Compound	Symmetry	Theory	Atomic volume [Å³/atom]
Ba2ZrPbO6	I4/m	SevenNet-l3i5+D3(BJ) (machine-learned potential)	15.6